First-principles data

Crystal, Symmetry, System, Theory, Result
Ti3MoAl2, P4/mmm, -, PET-MAD-S 1.6 (machine-learned potential), bulk modulus 120 GPa
CGa2Mn2Y, P4/mmm, -, GGA-PBEsol, transverse speed of sound in a polycrystal 3.942 km/s; elastic Debye temperature 544.4 K
CsRbNa2S2, P4mm, -, HSE06 hybrid DFT, volume 29.3 Å³/atom
IrTi4Zn3, P4/mmm, -, vdW-DF-cx, density of states within about 0.2 eV of the Fermi level 0.845 states/eV per atom
FTeY, Pnma, on the lattice of YSeF, GGA-PBEsol, mean electronic relative permittivity 7.343; long-wavelength refractive index (mean over directions) 2.710
F6NiPt, R-3, -, LAK, theoretical band gap 2.33 eV
Mo3TaW2, Cmm2, -, r2SCAN meta-GGA, electron-phonon coupling constant λ 0.282; electrons' mean free path at 300 K 16.80 nm
Al2Cu2NiRhTa2, P-4m2, on the lattice of Hf2RhNiCu2Al2, r2SCAN meta-GGA, mean distance to the nearest neighbour 2.659 Å; mean distance from the Ta site to its 14 nearest neighbours 2.848 Å